| Compound | Case | Method | Remark | C_Q (e²qQ/h) of ¹⁷O [MHz] |
|---|---|---|---|---|
| low-density a-InGaZnO₄ model with ρ = 5.53 g·cm⁻³ | O atom (bonded to 1 In and 3 Zn; 3.32 Å from the defect) at an O vacancy holding one H (charge -1; as H on metal; the missing O was bonded to 2 In and 1 Zn; nearest metals In at 2.0 Å, In at 2.1 Å, Zn at 2.7 Å, Zn at 3.5 Å and In at 3.6 Å) | LAK on r2SCAN geometries | such values missed their lab check; a learned potential made the glass; it may ionize in a larger cell; metals trap two of the electrons, and in HSE06 such forms are almost never as stable as charge +1 | 1.91 |